Simulation summary

tetragonal LaAg$_{5}$F$_{8}$ (I$\bar{4}$m2), Pb-on-La substitution; the study of a defect (r²SCAN, against HSE06's band edges, with one trapped carrier's self-interaction removed); E$_{form}$ (mid-gap Fermi level, growth conditions favoring the defect): -0.15 eV; E$_{form}$ (lowest-energy defect site, midgap E$_{F}$, growth conditions favouring the defect): -0.15 eV
rhombohedral aluminum monoxycarbide (Al$_{2}$CO) (R$\bar{3}$m), Sc-on-Al substitution; the study of a defect (r²SCAN, against HSE06's band edges); E$_{form}$ (mid-gap Fermi level, growth conditions favoring the defect): -0.10 eV; E$_{form}$ (lowest-energy defect site, midgap E$_{F}$, growth conditions favouring the defect): -0.10 eV
rhombohedral Y$_{3}$BiO$_{6}$ (R$\bar{3}$), Zn in an interstitial position; the study of a defect (r²SCAN, against HSE06's band edges); E$_{form}$ (mid-gap Fermi level, growth conditions favoring the defect): 2.86 eV; formation energy of the interstitial with the Fermi level at midgap, referenced to the pure element: 1.79 eV
γ-Y2Si2O7 (P21/c), interstitial Ag; the study of a defect (r²SCAN, against HSE06's band edges); E$_{form}$ (mid-gap Fermi level, growth conditions favoring the defect): 3.18 eV; formation energy of the interstitial with the Fermi level at midgap, referenced to the pure element: 3.18 eV